Simulation summary

Si: silicon with 1 B and 1 C added, in charge state +1, structure 7f0c0c / our DFT code (PBEsol) / total energy change from the initial state -2.13 eV
PaAu2Al(110) surface (Fm-3m) / RPBE / RPBE E_ad(CO) -2.14 eV
MgO: MgO with 1 C, 1 O and 3 H added, and 1 Mg removed, in charge state +1, structure fd019d / our DFT code (PBEsol) / total energy change from the initial state 0.02 eV
Zr2Ir(211) surface (I4/mcm) / DFT (PBE) / work function 3.96 eV
Σ5(310) Cu bicrystal with B and Mg at the boundary / our DFT code (PBE) / E_GB -0.548 J m-2 / solute segregation energy -0.934 eV per solute / expansion normal to the grain boundary 1.23 Å
SiO2: α-quartz with 2 N and 1 O added, structure 858e27 / our DFT code (PBEsol) / total energy change from the initial state -1.27 eV
CsPt2Si2(001) surface (I4/mmm) / DFT (PBE) / surface energy σ 0.24 J m-2
CaTc3Co3P4 (P-6m2) / r2SCAN meta-GGA / net magnetic moment μ 0.05 μB per atom
O-bridged, Cl-terminated Si dimer (one Cl per Si atom) at a strain of −1% / Quantum ESPRESSO (PBE, equivalent core) / O 1s core-level shift -0.70 eV / Si 2p core-level shift of the left atom 1.69 eV
NaNdTi2O6 (Pmn21) / r2SCAN meta-GGA / formation energy per atom -3.29 eV/atom
rock-salt BaSe (Fm-3m) / HSE06 hybrid DFT / calculated direct band gap 3.04 eV [observed: smallest direct gap 3.66 eV (NaCl structure, 2 K, at X)]
Ir2BeSi(111) surface (Fm-3m) / DFT (PBE) / surface energy σ 1.71 J m-2